Computed values

crystal  case  theory  remark  shortest nonbonded distance from adsorbate Cl to surface W [Å]  largest change in Si-Cl bond length on adsorption [Å]
SiCl4 on p(2×1)-O/W(110), 0.5 ML O in threefold hollows  undissociated, 0.88 molecules/nm²  r2SCAN+rVV10  at best metastable, as a reacted form is lower in r2SCAN+rVV10  3.61  0.010